{"compound": "monoclinic ordered In0.125Al0.875N", "space_group": "#8", "system": "Ni substituting for Al (Ni_Al), an ordered alloy, on the 2a site with 4 N neighbours at a mean 1.91 Å", "method": "r²SCAN with HSE06 band edges", "remark": "this method missed its lab check on levels", "ZPL energy for hole capture by the -1 charge state [eV]": 2.32, "Franck–Condon relaxation energy on hole trapping by the -1 charge state [eV]": 0.51, "mean phonon energy ħω for hole capture at q = -1 [meV]": 75, "HR factor S, lower limit (h⁺ capture, charge state -1)": 6.7, "crossing-point barrier for nonradiative multiphonon hole capture by the center in charge state -1 [eV]": 1.63, "spectral width of the emission at room temperature (h⁺ capture, initial q = -1) [eV]": 0.49}
{"compound": "SiC", "space_group": "P63mc", "system": "Bi on Si's site at the triple Shockley stacking fault (5,3) on (0001), 4H polytype, Zhdanov numbers counted towards the Si face, charge +1, relative to its hexagonal site in the bulk on the polar fault's lower-energy side", "method": "r²SCAN (VASP)", "remark": "not checked against measurements; uncertain by about 0.01 eV from the potential step across the fault", "segregation energy E_seg (negative if favorable) in locally cubic stacking, 0.9 Å from the fault center on the anion-face side [eV]": 0.209, "site energy at 1.6 Å from the fault center toward the cation face (hexagonal stacking) [eV]": 0.191, "segregation energy E_seg (negative if favorable) in locally cubic stacking, 3.5 Å from the fault center on the anion-face side [eV]": 0.133, "E_site at d = 4.1 Å from the fault center (cation-face side, cubic layer) [eV]": 0.266, "segregation energy E_seg (negative if favorable) in locally cubic stacking, 13.5 Å from the fault center on the anion-face side [eV]": 0.086}
{"compound": "methylated amorphous SiO2 (a model of SiOCH), with 2.8 Si-CH3 and 1.4 OH per nm²", "system": "reaction O-H* + Ru(cymene)(chd) → O-Ru(chd)(cymene·H)* (Ru(cymene)(chd) = (1,3-cyclohexadiene)(p-cymene)ruthenium) at a full inhibitor layer of bis(dimethylamino)dimethylsilane (bound by SiMe2(NMe2)2 + H* → SiC4H12N* + C2H7N; 0.7 per nm²), 1.45 nm² cell", "method": "r²SCAN+rVV10", "remark": "not checked against measurements; an unconfirmed saddle; one patch of a glass that a learned potential made; the slab may have a lower form", "ETS relative to the separated reactants [eV]": 0.97, "barrier height measured from the adsorbed state [eV]": 1.81, "inhibitor-induced shift in transition-state energy (inhibited minus uninhibited surface, each at its best site) [eV]": 0.25}
{"compound": "(100) face of β-ZrF4", "system": "ligand transfer F* + Sn(acac)2 → acac* + SnF(acac), which hands acac to a top Zr atom (originally bonded to 6 F), 1.54 nm² cell", "method": "r²SCAN+rVV10", "Bader charge of the reacting Zr at the TS [e]": 2.87, "Bader charge of the reacting F at the TS [e]": -0.72, "Bader charge of the reacting Sn at the TS [e]": 1.52}
{"compound": "gas-phase ligand-exchange reaction MoBr4 + SiH2Cl2 → MoBr3Cl + SiH2BrCl", "method": "PBE0-D3(BJ)//ωB97X-D3(BJ)", "remark": "not checked against measurements", "ΔHr(T = 298 K) [kJ mol⁻¹]": 11.8}
{"compound": "amorphous WO3 slab with a surface OH density of 4.1 per nm², modeling the native oxide on tungsten", "system": "reaction OH* + BuSH → SBu* + H2O (BuSH = butanethiol), 1.46 nm² cell, gas at 10 Pa", "method": "transition-state theory on HSE06-D3(BJ)//r²SCAN+rVV10", "remark": "r2SCAN+rVV10 missed its lab check on sticking probabilities; an upper limit; from a constrained structure, not a true saddle; one patch of a glass that a learned potential made; with estimated vibrations", "log10 of the site-normalised net rate (s⁻¹) at 150 °C, parallel reactions not considered": -7.9, "log10 of the site-normalised net rate (s⁻¹) at 250 °C, parallel reactions not considered": -6.4, "log10 of the site-normalised net rate (s⁻¹) at 350 °C, parallel reactions not considered": -5.4, "log10 of the site-normalised net rate (s⁻¹) at 450 °C, parallel reactions not considered": -4.6}
{"compound": "amorphous In-Ga-Zn oxide (In:Ga:Zn = 1:1:4)", "system": "In atom (bonded to 5 O; 3.00 Å from the defect) at interstitial H (charge +1; as a hydroxyl; nearest metals Zn at 2.4 Å, Ga at 2.5 Å, Zn at 2.7 Å, Zn at 2.7 Å and Zn at 2.7 Å)", "method": "LAK on r²SCAN geometries", "remark": "such values missed their lab check, which had only other elements; a learned potential made the glass; includes a lasting rearrangement of the glass", "¹¹⁵In C_Q [MHz]": -192}
{"compound": "EtSH adsorbed on Si(110), with one H on each top Si atom", "system": "coverage 0.80 per nm², intact", "method": "RPBE-D3//r²SCAN+rVV10", "remark": "not checked against measurements", "adsorption energy (negative if bound) [eV]": -0.29}
{"compound": "an extra Ir atom in hydrogenated amorphous silicon nitride (SiN:H) with 20% H", "system": "charge 0, mean over cells", "method": "PBEsol on r²SCAN geometries", "remark": "not checked against measurements; the glass is a bond-switching model; may be too low, as a lower state was found", "diffusion barrier for 10 Å of travel starting at the global-minimum site [eV]": 3.51}
{"compound": "monoclinic HfO2", "space_group": "#14", "system": "Y substituting for Hf paired with H in an interstitial position (Y_Hf–H_i), charge 0", "method": "DFT (r2SCAN)", "atoms-in-molecules (AIM) charge of one oxygen atom 1.1 Å from the defect's center [e]": -1.37, "atoms-in-molecules (AIM) charge of one oxygen atom 2.1 Å from the defect's center [e]": -1.31, "atoms-in-molecules (AIM) charge of one oxygen atom 2.2 Å from the defect's center [e]": -1.36, "atoms-in-molecules (AIM) charge of one oxygen atom 2.3 Å from the defect's center [e]": -1.37, "atoms-in-molecules (AIM) charge of one oxygen atom 2.7 Å from the defect's center [e]": -1.32, "atoms-in-molecules (AIM) charge of one hafnium atom 2.8 Å from the defect's center [e]": 2.64}
{"compound": "amorphous In-Zn oxide (In:Zn = 1:2)", "system": "In atom (bonded to 6 O; 3.31 Å from the defect) at an O vacancy (charge +2; the missing O was bonded to 4 In; nearest metals In at 2.4 Å, In at 2.4 Å, In at 2.5 Å, In at 2.7 Å and Zn at 3.0 Å)", "method": "LAK on r²SCAN geometries", "remark": "such values missed their lab check, which had only other elements; a learned potential made the glass; the structure isn't a minimum in HSE06", "¹¹⁵In C_Q [MHz]": 158}
{"compound": "a-In–Ga–Zn–O with cation ratio In:Ga:Zn = 1:2:1", "system": "O atom (neighbours Ga at 1.82 Å (which has 4 O), Ga at 1.96 Å (6 O), Zn at 1.97 Å (5 O)), defect-free, quenched sample 3, 1 eV broadening, energy scale calibrated to ZnO's measured peak", "method": "r²SCAN with a full core hole", "remark": "not checked against measurements; a learned potential made the glass", "O K-edge σ_abs at peak 1 of 3 [Mb]": 1.10, "O K-edge absorption cross section at the 2nd of 3 peaks [Mb]": 0.89, "peak absorption cross section σ_peak at the oxygen K edge (3rd peak out of 3) [Mb]": 0.52}